Computed values

According to rev-vdW-DF2, cyclo-C(CHCH₂)CHCHCHCH_ads at the Al/Co-terminated CoAl(110) surface has a shortest interfacial C–Co bond, adsorbate C to surface Co of 2.08 Å, a shortest interfacial C–Al bond, adsorbate C to surface Al of 2.24 Å and a longest C-C bond length in the adsorbate of 1.50 Å. According to rev-vdW-DF2, CHCHCHCHCHCH adsorbed on Co(0001) has a shortest interfacial C–Co bond, adsorbate C to surface Co of 1.89 Å and a longest C-C bond length in the adsorbate of 1.46 Å.